{"compound": "trigonal Co3Si2Ge", "space_group": "#164", "method": "MS2", "remark": "doubtful: it includes the strain energy of another functional's geometry", "enthalpy of mixing ΔH_mix from the Pm-3m end members CoSi and CoGe [meV per atom]": 23.39}